rhombohedral Hf2CrMn3 intermetallic [R-3m, #166], [1-100] axis strained by +1.5%, remaining dimensions unchanged
functional: DFT-r2SCAN
remark: doubtful
lowest optical-branch frequency at the BZ center (negative for an imaginary mode): 133.3 cm-1

Cs2PbBr4 [C2/m], +2% biaxial strain in the (010) plane
functional: DD-RSH-CAM
computed energy gap: 5.13 eV

orthorhombic NaAlPoTe [Ima2, #46]
functional: SCAN+rVV10
mean atomic volume: 29.5 Å³ per atom

orthorhombic ZrTi3N4O2 [Amm2, #38]
functional: DFT-r2SCAN
εs: 25.6

orthorhombic V3SnO8 (vanadium tin oxide) [Immm, #71]
functional: DFT-r2SCAN
ρ_calc: 5.339 g/cm^3
average nearest-neighbour interatomic distance: 1.909 Å
lattice constant a: 6.069 Å
b-axis length: 6.384 Å
lattice constant c: 6.414 Å
average distance between Sn and its 6 nearest neighbours: 2.041 Å

rhombohedral SnGe4 (tin germanide) [R3m, #160], -1.6% [0001] uniaxial strain
functional: DFT-r2SCAN
remark: without LO-TO splitting
top zone-centre optical mode: 287 cm-1

rhombohedral Ta2W4Mo intermetallic [R-3m, #166], +0.8% [0001] uniaxial strain
functional: PET-MAD-S 1.6 (machine-learned potential)
strain energy: 0.807 meV/atom
uniaxial tensile stress (negative in compression): 1.949 GPa

orthorhombic WO2Cl2 [Cmcm, #63]
functional: r2SCAN+rVV10
mean atomic volume: 20.6 Å³ per atom

Ta2GaC MAX phase [P63/mmc], +1.2% biaxial strain in the (0001) plane
functional: WC
computed energy gap: 0.00 eV

Mo2RhCu [P4/mmm]
functional: DFT-r2SCAN
electronic density of states near the Fermi level (within about 0.2 eV): 0.980 states/eV per atom
avg. Fermi velocity vF: 3.749 10⁵ m/s

zinc-blende CdS [F-43m], +3% shear strain between [110] and [001]
functional: DFT-PBEsol
strain energy: 1.820 meV/atom
stress in shear: 0.784 GPa

orthorhombic CaLaNi2Si4 (calcium lanthanum nickel silicide) [Amm2, #38], at 2 GPa
functional: PET-MAD-S 1.6 (machine-learned potential)
remark: without LO-TO splitting
top zone-centre optical mode: 384 cm-1

tetragonal AgGa2PTe2 [I-4m2, #119]
functional: DFT-PBEsol
remark: doubtful: the gap is so narrow that the bands may be crossed or inverted
computed smallest valence-to-conduction band gap at the same k-point: 0.075 eV

cubic CaSc2O4 (calcium scandium oxide) [Fd-3m, #227]
functional: MS0
electron effective mass m*: 0.90 m0

rhombohedral Bi3AsSe6 [R3m, #160]
functional: GFN1-xTB (tight binding)
mean atomic volume: 24.7 Å³ per atom

rhombohedral K3AuSe2 (potassium gold selenide) [R-3c, #167]
functional: DFT-HSE06
computed energy gap: 3.08 eV

RuCo8 [I4/mmm]
functional: DFT-PBEsol
lowest optical-branch frequency at the BZ center (negative for an imaginary mode): 155.2 cm-1

hexagonal Cd2MnS3 (cadmium manganese sulfide) [P6_3mc, #186]
functional: DFT-HSE06
remark: not the ground state
lattice constant a: 4.124 Å
lattice constant c: 20.01 Å
ρ_calc: 4.237 g/cm^3
average nearest-neighbour interatomic distance: 2.497 Å
minimum first-shell coordination distance d_min of Cd: 2.536 Å
longest Cd–X distance (X = first-shell neighbor): 2.552 Å

cubic Co7Al intermetallic [Fm-3m, #225]
functional: rMS-RPBEl
total magnetic moment per atom: 1.37 μ_B/atom

trigonal HfTi3Zn2 intermetallic [P-3m1, #164]
functional: DFT-PBEsol
K0: 117 GPa

Zn2ScIn3O8 [R-3m]
functional: DFT-PBEsol
mean atomic volume: 12.4 Å³ per atom

cubic Sc2CdGa intermetallic [Fm-3m, #225], at the lattice parameters of Sc2ZnGa
functional: DFT-r2SCAN
lowest optical-branch frequency at the BZ center (negative for an imaginary mode): 148.2 cm-1

chalcopyrite-type ZnGeP2, +1% equibiaxial strain in (110), other strain components zero
functional: HSEsol+SOC
computed energy gap: 1.83 eV
lab value: unstrained ZnGeP2 (I-42d): band gap = 2.2 eV

HfMoTi2S8 [P3m1]
functional: rVV10
K0: 44 GPa